* diamond cubic Si, pair made of a substitutional boron impurity and a substitutional platinum impurity (B_Si–Pt_Si), charge 0, spin 1/2, about C3v symmetry, nucleus: Pt with 1 B at 2.16 Å and 3 Si at 2.38 Å, part of the defect, 2.16 Å from the atom with the most spin: HSE06 ∫(ρ↑ − ρ↓) dV over the atom's Voronoi cell 0.144 electrons, s-projected spin magnetization within the atom's PAW sphere 0.012 electrons, spin-up minus spin-down p occupation in the atom's PAW sphere 0.026 electrons, Nd↑ − Nd↓ in the atom's PAW sphere 0.007 electrons